Simulation summary

According to r2SCAN+rVV10, AgCuGaAlS$_{4}$ [P222$_{1}$] has a formation enthalpy of -0.78 eV/atom.
According to DFT (r2SCAN), a (100)-oriented surface of Mn-Pt-Be compound Mn$_{8}$Pt$_{7}$Be [I4/mmm] has a surface energy σ of 1.84 J/m^2.
According to DFT (r2SCAN), a (010)-oriented surface of thorium tantalum nitride ThTaN$_{3}$ [Pnma] has an ionisation energy of 4.86 eV.
At the DFT (r2SCAN) level, the neutral Va$_{O}$ defect in nickel vanadium tungsten oxide Ni$_{3}$VW$_{2}$O$_{12}$ [P2/c] (μ_O at the O-rich limit) shows a formation energy of 0.84 eV.
At the DFT (r2SCAN) level, Ti3TaSiB7 [Cmcm] shows a magnetization M of 0.00 μB/atom.
According to DFT (r2SCAN), the (001) surface of HfZrO2S2 [Pmma] has a surface energy σ of 0.45 J/m^2.
At the DFT (r2SCAN) level, the yttrium scandium sulfide YScS$_{3}$ [Cmcm] shows an atomic volume of 20.7 A^3/atom.
According to r2SCAN+U, LiNd$_{3}$CuHf(SO$_{4}$)$_{4}$(TeO$_{3}$)$_{4}$ [P1] has a K$_{0}$ of 44 GPa.
According to DFT (r2SCAN), the lithium zinc phosphide LiZn$_{4}$P$_{11}$ [F-43m] has a density ρ of 3.54 g/cm³, an energy above the lowest-energy combination of other phases of 379 meV atom⁻¹, a crystal binding energy relative to isolated atoms of 2.76 eV/atom and a DOS at the Fermi level of 0.35 per eV per atom.
At the DFT (r2SCAN) level, the iron gallium arsenide Fe$_{4}$GaAs [P-62m] shows a site magnetic moment (max.) of 2.68 μ_B, a magnetization of 1.23 T, a magnitude of the spin polarization at the Fermi level of 27 % and a min(E$_{non}$-FM) − E$_{FM}$ of 25.4 meV per magnetic atom.
At the DFT (r2SCAN) level, the vanadium rhodium zinc germanide V$_{4}$Rh$_{16}$Zn$_{19}$Ge [Pm] shows a formation enthalpy of -0.43 eV/atom.
At the DFT (r2SCAN) level, the lutetium ruthenium phosphide LuRu$_{2}$P$_{2}$ [I4/mmm] shows a G-modulus of 109 GPa and a Young modulus of 273 GPa.